Crystal & Case & Method & Remark & Lower bound on the orders of magnitude by which uptake is faster on Ru(0001) than on HfO$_2$ at 250 °C & Lower bound on the orders of magnitude by which uptake is faster on Ru(0001) than on HfO$_2$ at 350 °C & Upper limit of the log10 uptake-rate ratio Ru(0001)/HfO$_2$ at 250 °C & Upper limit of the log10 uptake-rate ratio Ru(0001)/HfO$_2$ at 350 °C \\
\hline
clean Ru(0001) surface versus an a-HfO$_2$ surface with 6.7 OH groups per nm² & initial uptake of HfCl4 after the inhibitor iodoethane (100 Pa; a full layer wherever it stays), precursor partial pressure 10 Pa & transition-state theory on r²SCAN+rVV10 (no better than guessing on published processes) & this method missed its lab check on sticking probabilities; first steps on ideal surfaces, not a film's selectivity; one patch of a glass that a learned potential made; the limits are for a further step that takes 1 s or no time; this approach missed its lab check on selectivity; uptake on HfO2 may be too high; uptake on Ru(0001) may be too high & -10.7 & -11.1 & -8.6 & -7.3 \\